First-principles data

Ge$_{0.44}$Se$_{0.31}$As$_{0.25}$ glass was studied in r2SCAN+rVV10 (remark: a learned potential made the glass), where its mass density (ρ) equals 4.870 g/cm3, its tensile modulus equals 36.5 GPa, its average coordination number equals 3.15, its mean bond length equals 2.475 Å and its ΔE$_{f}$ equals -0.0236 eV/atom.

Within DFT-r2SCAN, amorphous Co55B34Fe11 (remark: a learned potential made the glass) is found to have a mass density (ρ) of 7.790 g/cm3, an average coordination number of 11.9, a mean bond length of 2.340 Å and a ΔE$_{f}$ of -0.0374 eV/atom.

amorphous Zr67Hf25Si8 oxide was studied in r2SCAN+rVV10 (remark: a learned potential made the glass), where its mass density (ρ) equals 6.363 g/cm3, its tensile modulus equals 141 GPa, its mean number of nearest neighbours around a cation equals 6.38, its mean bond length equals 2.101 Å and its ΔE$_{f}$ equals -3.62 eV/atom.

Ta$_{0.69}$Ti$_{0.17}$W$_{0.08}$Bi$_{0.06}$O$_{2.4}$ glass was studied in r2SCAN+rVV10 (remark: a learned potential made the glass), where its mass density (ρ) equals 7.101 g/cm3, its tensile modulus equals 85.7 GPa, its mean number of nearest neighbours around a cation equals 5.63, its mean bond length equals 1.974 Å and its ΔE$_{f}$ equals -2.92 eV/atom.

silicon aluminum boron lanthanum oxynitride glass (Si$_{0.51}$Al$_{0.27}$B$_{0.11}$La$_{0.11}$O$_{0.859}$N$_{0.597}$) was studied in r2SCAN+rVV10 (remark: a learned potential made the glass), where its mass density (ρ) equals 3.279 g/cm3, its tensile modulus equals 128 GPa, its mean number of nearest neighbours around a cation equals 4.26, its mean bond length equals 1.868 Å and its ΔE$_{f}$ equals -2.26 eV/atom.

Within r2SCAN+rVV10, amorphous 77.2SiO2-16.9CaO-5.8Al2O3 (mol%) (remark: a learned potential made the glass) is found to have a mass density (ρ) of 2.410 g/cm3, a tensile modulus of 68.0 GPa, a mean number of nearest neighbours around a cation of 4.30, a mean bond length of 1.803 Å and a ΔE$_{f}$ of -3.06 eV/atom.

amorphous Zr84W16 oxide was studied in r2SCAN+rVV10 (remark: a learned potential made the glass), where its mass density (ρ) equals 5.706 g/cm3, its tensile modulus equals 118 GPa, its mean number of nearest neighbours around a cation equals 6.31, its mean bond length equals 2.090 Å and its ΔE$_{f}$ equals -3.38 eV/atom.

S$_{0.43}$Ge$_{0.38}$Sb$_{0.19}$ glass was studied in r2SCAN+rVV10 (remark: a learned potential made the glass), where its mass density (ρ) equals 4.231 g/cm3, its tensile modulus equals 34.0 GPa, its average coordination number equals 2.96, its mean bond length equals 2.461 Å and its ΔE$_{f}$ equals -0.113 eV/atom.